Simulation summary

Compound & Symmetry & System & Theory & Remark & Formation energy [eV] \\
\hline
C₆Ta₃Ti₂W & P-1, no. 2 & neutral Ta monovacancy (V_Ta) (site 2 of 2), 24-atom cell, from the pure elements & GGA-PBEsol & - & 4.87 \\
AgBaSi & Immm, no. 71 & neutral Ba monovacancy (V_Ba), 24-atom cell, from the pure elements & SevenNet-0 (machine-learned potential) & - & 2.58 \\
As₄Cu₃La₂Pd & P-4m2, no. 115 & neutral Cu-on-La antisite defect (Cu_La), 30-atom cell, from the pure elements & SevenNet-0 (machine-learned potential) & - & 4.23 \\
Al₅Rh₄Ti & P4/mmm, no. 123 & neutral Ti monovacancy (V_Ti), 40-atom cell, from the pure elements & r²SCAN & - & 2.22 \\
MgNiSc & P4/mmm, no. 123 & neutral interstitial O (Oᵢ), 24-atom cell, from the pure elements & DFT-LDA & doubtful: it includes the strain energy of another functional's geometry & -4.63 \\
MgCd4Zn3S8 & Cm & neutral Zn-on-Cd antisite (site 3 of 4), 32-atom cell, from the pure elements & GGA-PBEsol & - & -0.39 \\
N₇NbTa₆ & Amm2, no. 38 & neutral N monovacancy (V_N) (site 4 of 4), 28-atom cell, from the pure elements & HSE & doubtful: it includes the strain energy of another functional's geometry & 5.14 \\
As₃Rb₂ & Fmmm, no. 69 & neutral interstitial O (Oᵢ), 30-atom cell, Rb-rich & DFT-LDA & doubtful: it includes the strain energy of another functional's geometry & -2.47 \\
NaLi2InF6 & R3 & neutral Li vacancy (site 2 of 2), 40-atom cell, from the pure elements & r2SCAN+D3(BJ) & - & 7.71 \\
Ni₂PdS₄ & I4₁/amd, no. 141 & neutral Ni-on-Pd antisite defect (Ni_Pd), 28-atom cell, from the pure elements & PET-OMat-S (machine-learned potential) & - & -0.21 \\
ordered CdS₀.₈₇₅Se₀.₁₂₅ & Pmm2, no. 25 & neutral Cd monovacancy (V_Cd) (site 5 of 6), 32-atom cell, from the pure elements & r2SCAN+D3(BJ)-ATM & - & 4.23 \\
NbVI6 & P-31m & neutral Ar interstitial, 24-atom cell, from the pure elements & r2SCAN+D3(BJ) & doubtful & 1.68 \\
InIr₄Ti₃ & P4/mmm, no. 123 & neutral In monovacancy (V_In), 32-atom cell, from the pure elements & PET-OMat-S (machine-learned potential) & - & 1.34 \\
Al₃CoMn₂ & P4/mmm, no. 123 & neutral Mn-on-Al antisite defect (Mn_Al) (12-fold site), 24-atom cell, from the pure elements & SevenNet-l3i5 (machine-learned potential) & - & 1.16 \\
La8Bi4SbTe3 & R-3m & neutral Bi vacancy (site 2 of 2), 32-atom cell, from the pure elements & MACE-MPA-0 (machine-learned potential) & - & 3.28 \\
F₆LiRbSn & P312, no. 149 & neutral interstitial H (Hᵢ), 27-atom cell, from the pure elements & r²SCAN & - & 1.70 \\